Compound & Method & Remark & Result \\
\hline
cubic ZnS(111)A/orthorhombic ThS$_2$(001) heterojunction & r²SCAN+rVV10 with HSE06 band edges & - & valence band step from ThS$_2$ to ZnS -0.376 eV; conduction band step from ThS$_2$ to ZnS 1.38 eV \\
cubic Rb$_3$AuO(100)/tetragonal SnO(001) heterojunction & r²SCAN+rVV10 with HSE06 band edges & - & valence band step from SnO to Rb$_3$AuO -1.03 eV; conduction band step from SnO to Rb$_3$AuO -0.304 eV \\
monoclinic YTaO$_4$(001) with a MgCu2-type YPt$_2$(110) overlayer & r²SCAN+rVV10 & this method failed a lab check: work of separation & work of interfacial separation 1.74 J/m^2 \\
SrPSe$_3$ in bilayer form & r²SCAN+rVV10 & - & normal stiffness 35.5 GPa/nm; shear stiffness 7.90 GPa/nm; vdW gap between facing atomic planes 3.25 Å \\